monoclinic HfO2, C_O–Cu_i complex, charge 0, spin 1/2, on the O site with 4 Hf at a mean 2.20 Å, about C1 symmetry, nucleus: Cu with 1 C at 1.87 Å, 2 O at 1.91 to 1.98 Å and 3 Hf at 2.59 to 2.72 Å, part of the defect, 1.87 Å from the atom with the most spin
functional: PBEsol on HSE06 geometries
remark: transition-metal guests' couplings missed their lab check; much of the isotropic part may be the PAW potential's error; the orbital term is left out, and may be large
⁶³Cu isotropic hyperfine constant: -83.6 MHz